Computed values

Calculations on the Zn_i defect in corundum-type gallia (q = +2) with DFT (r2SCAN) yield a nearest-neighbor Zn–O distance (6 O atoms) of 2.05 angstrom, a radial force constant k_r between Zn and each of its 6 nearest O neighbours of 4.4 eV/Å², a nearest-neighbor Zn–Ga distance (2 Ga atoms) of 2.34 angstrom and a radial force constant k_r between Zn and each of its 2 nearest Ga neighbours of 8.7 eV/Å².